According to r²SCAN, threefold-coordinated Si atom bonded to two Si and one O, close to the Al<sub>2</sub>O<sub>3</sub>/Si(001) interface (0.6 Å into the Si from interface 1, the upper (001) face of Si against Al2O3, total charge 0, reaction: among the atoms of Si-H + HCl, a step that breaks Si-H and O-H and forms Si-Cl, Al-O and H-H) (remark: one path at one site in one model; the products have a lower arrangement; not checked against measurements) has a final-state energy minus the summed energies of the separate neutral passivated site and gas-phase HCl molecule of 0.47 eV.